InGaZnO4 in a low-density amorphous state at 4.75 g/cm³, O atom (bonded to 1 In, 1 Ga and 1 Zn; 3.98 Å from the defect) at an O vacancy holding one H (charge +1; as H on metal; the missing O was bonded to 2 In, 1 Ga and 1 Zn; nearest metals Ga at 2.0 Å, In at 2.0 Å, In at 2.5 Å, Zn at 2.8 Å and Zn at 3.5 Å) / DFT-r2SCAN (remark: such values missed their lab check; a learned potential made the glass) / electric quadrupole coupling constant C_Q of the O-17 nucleus 4.80 MHz / quadrupolar asymmetry 0.27